Computed values

formula; case; method; remark; result
vacuum-separated HfO2 (111) slab containing 8 cation layers and constructed from the monoclinic structure (space group P21/c); in-plane lattice: relaxed, reference area: as cut, surfaces: bare; r²SCAN+rVV10; not checked against measurements; "mean nearest-neighbor cation–anion distance in cation layer 1 from the surface (two-face average) 2.096 Å; mean nearest-neighbor cation–anion distance in cation layer 2 from the surface (two-face average) 2.116 Å; mean nearest-neighbor cation–anion distance in cation layer 3 from the surface (two-face average) 2.118 Å; mean nearest-neighbor cation–anion distance in cation layer 4 from the surface (two-face average) 2.119 Å"
Pca2_1 ZrO2 (010) slab in vacuum (2 cation layers); polar axis along c, 2 O per surface replaced by 2 F each, per 27 Å² cell; r²SCAN+rVV10; "not checked against measurements; the film left that phase as it relaxed, and what it became depends on the search"; mean nearest-neighbor cation–anion distance in cation layer 1 from the surface (two-face average) 2.099 Å
a free-standing (001) film of 2 cation layers cut from polar orthorhombic (Pca21) Hf0.5Zr0.5O2; polar axis c, Hf and Zr in alternate planes, 1×2 cell, with 1 × (O²⁻ added on the positive face and O²⁻ taken off on the negative face) per 53 Å² cell, faces named by its polarization as cut; r²SCAN+rVV10; "not checked against measurements; the film left that phase as it relaxed, and what it became depends on the search"; "layer-averaged bond length for cation layer 1 (layer 1 at the positive polar face) 2.070 Å; layer-averaged bond length for cation layer 2 (layer 1 at the positive polar face) 2.070 Å"
(110) slab in vacuum with 2 cation layers cleaved from bulk α-PbO2-type TiO2 (space group Pbcn); clean slab, indexed to a 4.5 × 5.5 × 4.9 Å bulk cell; r²SCAN+rVV10; not checked against measurements; mean nearest-neighbor cation–anion distance in cation layer 1 from the surface (two-face average) 1.899 Å